Calculated properties

Ca2SeS2 (C2/m) by AFQMC → cohesive energy 4.186 eV per atom
KAlGeO4 (I-4) by AFQMC → cohesive energy 5.277 eV per atom
NaBeP (P4/nmm) by AFQMC → cohesive energy 3.268 eV per atom
Li4ZnN2 (R-3m) by AFQMC → cohesive energy 2.984 eV per atom
NaGaO2 (I-42d) by AFQMC → cohesive energy 4.495 eV per atom
SrSiO3 (Pm-3m) by AFQMC → cohesive energy 5.990 eV per atom
NaAgC2 (P4/mmm) by AFQMC → cohesive energy 4.399 eV per atom
SnS2 (R-3m) by AFQMC → cohesive energy 3.650 eV per atom [expt.: SnS2 (P-3m1): cohesive energy 3.49 eV per atom (heats of formation)]
LiTlS (P3m1) by AFQMC → cohesive energy 3.180 eV per atom
BSe (Fmm2) by AFQMC → cohesive energy 4.550 eV per atom
ordered BeTe0.25Se0.75 (Amm2) by AFQMC → cohesive energy 3.836 eV per atom
ordered K0.5Na0.5F (R-3m) by AFQMC → cohesive energy 3.575 eV per atom